DFT results

rutile TiO2 codoped with 2 Y_Ti and 1 Mo_Ti per 8 f.u. (Imm2 symmetry, lowest in energy of the configurations tested, relaxed at zero stress) was studied in r2SCAN+rVV10 (remark: not checked against measurements), where its effective CN of Mo atoms equals 3.9, its max. Mo displacement from ideal site equals 0.44 angstrom, its mean Y–X distance (X = bonded atom) equals 2.230 angstrom, its shortest nearest-neighbour bond length at Y sites equals 2.192 angstrom, its effective CN of Y atoms equals 5.9 and its max. Y displacement from ideal site equals 0.22 angstrom.

Within detailed balance with unit sticking on optB88-vdW//rev-vdW-DF2, HI adspecies on the Si termination of tetragonal MoSi2(112) (remark: the same calculation in rev-vdW-DF2 missed its lab check on binding energies; some starts fell apart, so it may be short-lived) is found to have a log10(k_des/s⁻¹) at 200 °C of 11.0, a log10(k_des/s⁻¹) at 300 °C of 11.6 and a log10(k_des/s⁻¹) at 400 °C of 11.9.